Co8N(111) slab (No. 225), slab thickness = 4.1 Å; HSE06 (remark: doubtful: the cells may be in different spin or electronic states, so their differences needn't come from the stated change); average DOS within approximately ±0.2 eV of the Fermi level: 0.211 states/eV per atom; degree of spin polarisation around E_F: -57.77 %; largest on-site spin moment: 2.192 μB
ZrCoHg (No. 189); HSE06 (remark: doubtful); largest on-site spin moment: 1.940 μB
AcTlSe2(11-20) slab (No. 166), slab thickness = 9.0 Å; HSE06; EA: 2.18 eV
orthorhombic Cr2B(010) slab, slab thickness = 7.3 Å; HSE06; average DOS within approximately ±0.2 eV of the Fermi level: 0.545 states/eV per atom